TlO₃Cl (space group #160) was studied in TM, where its calculated Eg equals 4.34 eV.

Within HISS, Sc₂InP (space group #12) is found to have a calculated Eg of 0.00 eV.

AlB₄P₄Sb (space group #82) was studied in DD-r2SCANH, where its calculated Eg equals 1.73 eV.

Within DD-RSH-CAM, Cs2NaLuF6 (space group Fm-3m) is found to have a calculated Eg of 13.06 eV.

Within DFT-LDA, VB₄ (space group #71) is found to have a calculated Eg of 0.00 eV.

AuGaSe₂ (space group #122) (cell parameters taken from AgGaSe₂) was studied in TASK (remark: doubtful: so small a gap may close between the k-points), where its calculated Eg equals 0.05 eV.

Within HSE06 hybrid DFT, Ti₄ZnC₂Sb (space group #187) (cell parameters taken from Ti₄AuC₂Sb) is found to have a calculated Eg of 0.00 eV.

Rb₂ZrBr₆ (space group #225) was studied in r2SCANh, where its calculated Eg equals 3.77 eV.

Within HISS+SOC, CuS (space group #186) is found to have a calculated Eg of 0.00 eV.

Within DFT (PBEsol), MgCdZnO3 (space group P3m1) (-1% biaxial strain in the (0001) plane) is found to have a calculated Eg of 0.51 eV.

Within DFT (PBEsol), LaAuAs (space group P63/mmc) is found to have a calculated Eg of 0.00 eV.

Within r2SCAN+D3(BJ), MgIn₂SnO₆ (space group #146) (+1% [11̄00] uniaxial strain, lateral dimensions fixed) is found to have a calculated Eg of 2.43 eV.

Within DFT (PBEsol), BaSrAu4 (space group P6/mmm) is found to have a calculated Eg of 0.00 eV.

Within HSE06 hybrid DFT, Ti₆Nb₂VZn₃ (space group #65) (ε_biax = -2.4% in the (001) plane) is found to have a calculated Eg of 0.00 eV.

CsRbGeF4Br2 (space group I-4m2) was studied in DFT-LDA, where its calculated Eg equals 3.53 eV.

Within BEEF-vdW, Sc₃S₄ (space group #139) (under biaxial strain of +1.6% in the (100) plane, other dimensions fixed) is found to have a calculated Eg of 0.00 eV.